At the GGA-PBE level, the Zr4TiC5 (100) surface in C2/m (9.5-Å-thick slab) shows a near-Fermi-level density of states (DOS, window half-width ≈ 0.2 eV) of 0.490 states/eV per atom. According to GGA-PBEsol, a (110) film of PdAl (about 9 Å thick, with Ti for the outermost Al) has a near-Fermi-level density of states (DOS, window half-width ≈ 0.2 eV) of 0.745 states/eV per atom. According to PW91, the TiRuNiGa (110) surface in P4mm (6.5-Å-thick slab) has a near-Fermi-level density of states (DOS, window half-width ≈ 0.2 eV) of 0.491 states/eV per atom. At the GGA-PBEsol level, the TiTaAl2 (110) surface in Pmmm (9.3-Å-thick slab) shows a near-Fermi-level density of states (DOS, window half-width ≈ 0.2 eV) of 0.909 states/eV per atom. At the RPBE level, Fe2CoCu in Pmmm shows a near-Fermi-level density of states (DOS, window half-width ≈ 0.2 eV) of 0.862 states/eV per atom, an average electron speed at the Fermi level of 2.998 10⁵ m/s, a DOS spin polarization near E_F of -24.83 % and a largest local spin magnetic moment μ_spin of 2.333 μ_B. According to LDA, the InGaBi2 (001) surface in P-4m2 (9.5-Å-thick slab) (remark: doubtful: the k-mesh, or the interpolation on it, may be too coarse) has a near-Fermi-level density of states (DOS, window half-width ≈ 0.2 eV) of 0.318 states/eV per atom. At the GGA-PBE level, the Nb2MnSi6 (001) surface in C222 (13.1-Å-thick slab) shows a near-Fermi-level density of states (DOS, window half-width ≈ 0.2 eV) of 0.511 states/eV per atom, a DOS spin polarization near E_F of -2.10 % and a largest local spin magnetic moment μ_spin of 0.689 μ_B. At the GGA-PBE level, the (100) surface of TiNbO4 in I-4m2 (3.9 Å film) shows a near-Fermi-level density of states (DOS, window half-width ≈ 0.2 eV) of 0.387 states/eV per atom. At the GGA-PBE level, a (110) film of HfC (about 14 Å thick, with Ta for the outermost Hf) shows a near-Fermi-level density of states (DOS, window half-width ≈ 0.2 eV) of 0.310 states/eV per atom. At the GGA-PBEsol level, the delafossite PdCoO2 (11-20) surface (4.2-Å-thick slab) shows a near-Fermi-level density of states (DOS, window half-width ≈ 0.2 eV) of 0.867 states/eV per atom. According to LDA, a sheet of InSbTe3 in R3m (3 layers) (remark: doubtful) has a near-Fermi-level density of states (DOS, window half-width ≈ 0.2 eV) of 0.167 states/eV per atom. At the GGA-PBEsol level, the Cu3Sn (0001) surface in P6_3/mmc (6.3-Å-thick slab) (remark: doubtful: the k-mesh, or the interpolation on it, may be too coarse) shows a near-Fermi-level density of states (DOS, window half-width ≈ 0.2 eV) of 0.391 states/eV per atom.